First-principles data

orthorhombic AgHgPO$_{4}$ (Fdd2) | r2SCAN shifted to the HSE06 gap | calculated absorption edge offset above E$_{g}$ 0.67 eV | photon energy hν at the 10 per micron onset of direct absorption 4.39 eV | direct-transition absorption coefficient α(589 nm) 0.00 per μm | maximum theoretical PV efficiency for a 0.5-micrometer-thick absorber (direct absorption only) 9.3 %
Pb4GeTe5 (I4) | r2SCAN+rVV10 shifted to the HSE06 gap | calculated absorption edge offset above E$_{g}$ 0.10 eV | photon energy hν at the 10 per micron onset of direct absorption 1.56 eV | direct-transition absorption coefficient α(589 nm) 89 per μm | maximum theoretical PV efficiency for a 0.5-micrometer-thick absorber (direct absorption only) 30.5 %
orthorhombic K$_{2}$CuVS$_{4}$ (Fddd) | r2SCAN+rVV10 shifted to the HSE06 gap | calculated absorption edge offset above E$_{g}$ 0.25 eV | photon energy hν at the 10 per micron onset of direct absorption 2.73 eV | direct-transition absorption coefficient α(589 nm) 0.00 per μm | maximum theoretical PV efficiency for a 0.5-micrometer-thick absorber (direct absorption only) 10.4 %
triclinic K$_{2}$InVBr$_{6}$ (P$\bar{1}$) | r2SCAN+U+rVV10 shifted to the HSE06 gap | calculated absorption edge offset above E$_{g}$ 0.02 eV | photon energy hν at the 10 per micron onset of direct absorption 1.25 eV | direct-transition absorption coefficient α(589 nm) 0.44 per μm | maximum theoretical PV efficiency for a 0.5-micrometer-thick absorber (direct absorption only) 28.2 %
trigonal TlNiCoCl$_{6}$ (P312) | r2SCAN+U+rVV10 shifted to the HSE06 gap | calculated absorption edge offset above E$_{g}$ 0.25 eV | photon energy hν at the 10 per micron onset of direct absorption 3.00 eV | direct-transition absorption coefficient α(589 nm) 0.00 per μm | maximum theoretical PV efficiency for a 0.5-micrometer-thick absorber (direct absorption only) 8.1 %
triclinic C$_{36}$H$_{44}$ (P$\bar{1}$) | r2SCAN+rVV10 shifted to the HSE06 gap | calculated absorption edge offset above E$_{g}$ 0.06 eV | photon energy hν at the 10 per micron onset of direct absorption 3.09 eV | direct-transition absorption coefficient α(589 nm) 0.00 per μm | maximum theoretical PV efficiency for a 0.5-micrometer-thick absorber (direct absorption only) 3.5 %
K2TbYTe4 (P2/m) | r2SCAN+rVV10 shifted to the HSE06 gap (remark: 4f levels left out) | calculated absorption edge offset above E$_{g}$ 0.94 eV | photon energy hν at the 10 per micron onset of direct absorption 2.93 eV | direct-transition absorption coefficient α(589 nm) 0.0085 per μm | maximum theoretical PV efficiency for a 0.5-micrometer-thick absorber (direct absorption only) 4.2 %
triclinic C$_{22}$H$_{20}$N$_{6}$NiS$_{4}$ (P$\bar{1}$) | r2SCAN+rVV10 shifted to the HSE06 gap | calculated absorption edge offset above E$_{g}$ 0.14 eV | photon energy hν at the 10 per micron onset of direct absorption 2.60 eV | direct-transition absorption coefficient α(589 nm) 0.00 per μm | maximum theoretical PV efficiency for a 0.5-micrometer-thick absorber (direct absorption only) 15.2 %
Ni2FeTi3(PO4)6 (R3) | r2SCAN+U shifted to the HSE06 gap | calculated absorption edge offset above E$_{g}$ 0.03 eV | photon energy hν at the 10 per micron onset of direct absorption 1.08 eV | direct-transition absorption coefficient α(589 nm) 0.00 per μm | maximum theoretical PV efficiency for a 0.5-micrometer-thick absorber (direct absorption only) 10.3 %
trigonal AgScS$_{2}$ (P$\bar{3}$m1) | r2SCAN shifted to the HSE06 gap | calculated absorption edge offset above E$_{g}$ 0.41 eV | photon energy hν at the 10 per micron onset of direct absorption 2.50 eV | direct-transition absorption coefficient α(589 nm) 0.00 per μm | maximum theoretical PV efficiency for a 0.5-micrometer-thick absorber (direct absorption only) 12.2 %
monoclinic ZrTeSe$_{4}$ (C2/m) | r2SCAN+rVV10 shifted to the HSE06 gap | calculated absorption edge offset above E$_{g}$ 0.28 eV | photon energy hν at the 10 per micron onset of direct absorption 1.51 eV | direct-transition absorption coefficient α(589 nm) 55 per μm | maximum theoretical PV efficiency for a 0.5-micrometer-thick absorber (direct absorption only) 25.8 %
trigonal HgFePuO$_{6}$ (P$\bar{3}$1c) | r2SCAN+U shifted to the HSE06 gap | calculated absorption edge offset above E$_{g}$ 0.19 eV | photon energy hν at the 10 per micron onset of direct absorption 2.53 eV | direct-transition absorption coefficient α(589 nm) 0.062 per μm | maximum theoretical PV efficiency for a 0.5-micrometer-thick absorber (direct absorption only) 17.2 %